First-principles data

amorphous SiO2 with a surface OH concentration of 4.1 per nm², reaction O-SiMe2(NMe2)* + H2O → O-SiMe2(OH)* + HNMe2 (co-reactant's ligand exchange; following O-H* + SiMe2(NMe2)2 → O-SiMe2(NMe2)* + HNMe2; the grafted Si is bonded to one O of the surface), A = 1.45 nm² per surface cell / ωB97M-V//r2SCAN+rVV10 (remark: r2SCAN+rVV10 missed its lab check on barriers; a higher saddle may lie on the way; one patch of a glass that a learned potential made; the saddle covers only a later part of the step; the saddle covers only part of the step) / E_b,rev referenced to the adsorbed products 0.94 eV